Simulation summary

PBE+D3(BJ) predicts that a nanosheet of Pt2SeTe has a density of states within about 0.2 eV of the Fermi level of 0.603 states/eV per atom.

PBE+D3(BJ) predicts that a sheet of HfSTe has a density of states within about 0.2 eV of the Fermi level of 0.224 states/eV per atom.

optB88-vdW gives a nanosheet of titanium selenide TiSe2 (two layers, parallel, Se over Ti) a density of states within about 0.2 eV of the Fermi level of 0.218 states/eV per atom and a binding energy of the two layers of 0.328 J/m².

rev-vdW-DF2 predicts that a nanosheet of CdSiSeTe2 (two layers, parallel, Te over Si) (remark: doubtful) has a density of states within about 0.2 eV of the Fermi level of 0.384 states/eV per atom.

PBE+D3(BJ) predicts that a nanosheet of HfSeTe (two layers, parallel, Te over Se) has a density of states within about 0.2 eV of the Fermi level of 0.214 states/eV per atom and a binding energy of the two layers of 0.287 J/m².

PBEsol+D3(BJ) predicts that a sheet of BeSiCS (two layers, turned 180°, S over S) has a density of states within about 0.2 eV of the Fermi level of 0.081 states/eV per atom.

PBE+D3(BJ) gives a nanosheet of Ce2TeI2 a density of states within about 0.2 eV of the Fermi level of 2.595 states/eV per atom, a spin polarisation near the Fermi level of 81.12 % and a largest spin moment on one atom of 1.036 μB.

PBE+D3(BJ) predicts that a nanosheet of indium gallium selenide In2GaSe4 (two layers, parallel, Se over In) has a density of states within about 0.2 eV of the Fermi level of 0.445 states/eV per atom and a binding energy of the two layers of 0.310 J/m².

DFT-r2SCAN gives a nanosheet of platinum telluride PtTe (two layers, turned 180°, Te over Te) a density of states within about 0.2 eV of the Fermi level of 0.446 states/eV per atom.

DFT (LDA) gives a sheet of NbSSe a density of states within about 0.2 eV of the Fermi level of 0.906 states/eV per atom.

MS2 predicts that a nanosheet of NbNBr has a density of states within about 0.2 eV of the Fermi level of 1.252 states/eV per atom.

DFT-PBEsol predicts that a nanosheet of iron bromide FeBr2 (two layers, turned 180°, Br over Br) has a density of states within about 0.2 eV of the Fermi level of 0.899 states/eV per atom, a spin polarisation near the Fermi level of -100 % and a largest spin moment on one atom of 3.487 μB.

r²SCAN+D3(BJ) gives a nanosheet of Ti2Te2P (two layers, turned 180°, Te over P) a density of states within about 0.2 eV of the Fermi level of 0.397 states/eV per atom and a binding energy of the two layers of 0.448 J/m².

PBE+D3(BJ) predicts that a nanosheet of PbTl2GeTe2 (two layers, turned 180°, Te over Pb) has a density of states within about 0.2 eV of the Fermi level of 0.099 states/eV per atom and a binding energy of the two layers of 0.384 J/m².

PBEsol+D3(BJ) gives a nanosheet of copper aluminum sulfide CuAl2S4 (two layers, parallel, S over a deeper S) a density of states within about 0.2 eV of the Fermi level of 0.321 states/eV per atom and a binding energy of the two layers of 0.984 J/m².

DFT-r2SCAN predicts that a nanosheet of iron iodide FeI2 has a density of states within about 0.2 eV of the Fermi level of 0.893 states/eV per atom, a spin polarisation near the Fermi level of -100 % and a largest spin moment on one atom of 3.505 μB.

PBE+D2 gives a nanosheet of niobium sulfide NbS2 (two layers, turned 180°, S over Nb) a density of states within about 0.2 eV of the Fermi level of 0.584 states/eV per atom.

DFT (LDA) gives a nanosheet of zirconium titanium bromide ZrTiBr2 (two layers, parallel, Br over Ti) a density of states within about 0.2 eV of the Fermi level of 0.606 states/eV per atom and a binding energy of the two layers of 0.171 J/m².

PBE+D3(BJ) gives a sheet of HfTe2 (two layers, parallel, Te over Hf) a density of states within about 0.2 eV of the Fermi level of 0.272 states/eV per atom and a binding energy of the two layers of 0.425 J/m².

DFT-PBEsol gives a nanosheet of vanadium sulfide VS2 (two layers, turned 180°, S over S) a density of states within about 0.2 eV of the Fermi level of 0.680 states/eV per atom, a spin polarisation near the Fermi level of -17.04 % and a largest spin moment on one atom of 0.536 μB.

DFT-PBEsol predicts that a nanosheet of TaSTe (two layers, parallel, S over S) has a density of states within about 0.2 eV of the Fermi level of 0.709 states/eV per atom.

DFT (LDA) gives a sheet of TaS2 (two layers, parallel, S over a deeper S) a density of states within about 0.2 eV of the Fermi level of 0.494 states/eV per atom and a binding energy of the two layers of 0.316 J/m².

LDA (VWN) predicts that a nanosheet of zirconium telluride ZrTe2 (two layers, turned 180°, Te over Te) has a density of states within about 0.2 eV of the Fermi level of 0.315 states/eV per atom.

DFT (LDA) predicts that a nanosheet of VSSe (remark: doubtful) has a density of states within about 0.2 eV of the Fermi level of 0.889 states/eV per atom.

r²SCAN+rVV10 predicts that a nanosheet of PtClBr (two layers, turned 180°, Br over Br) has a density of states within about 0.2 eV of the Fermi level of 1.879 states/eV per atom.

DFT (LDA) predicts that a nanosheet of niobium selenide NbSe2 (two layers, parallel, Se over Se) has a density of states within about 0.2 eV of the Fermi level of 0.876 states/eV per atom and a binding energy of the two layers of 0.158 J/m².

DFT-PBEsol predicts that a nanosheet of cobalt telluride CoTe2 (two layers, parallel, Te over Te) has a density of states within about 0.2 eV of the Fermi level of 0.731 states/eV per atom.

rVV10 predicts that a sheet of GeGaSbTe4 has a density of states within about 0.2 eV of the Fermi level of 0.669 states/eV per atom.

DFT (LDA) gives a nanosheet of TiSeTe (two layers, parallel, Se over Ti) a density of states within about 0.2 eV of the Fermi level of 0.444 states/eV per atom and a binding energy of the two layers of 0.209 J/m².

LDA (VWN) predicts that a nanosheet of yttrium indium chloride YInCl2 (two layers, turned 180°, Cl over Y) has a density of states within about 0.2 eV of the Fermi level of 0.991 states/eV per atom.

DFT (LDA) predicts that a nanosheet of vanadium telluride VTe2 has a density of states within about 0.2 eV of the Fermi level of 0.865 states/eV per atom, a spin polarisation near the Fermi level of -12.95 % and a largest spin moment on one atom of 0.250 μB.

DFT (LDA) predicts that a sheet of B2S2Te (two layers, parallel, S over S) has a density of states within about 0.2 eV of the Fermi level of 0.313 states/eV per atom.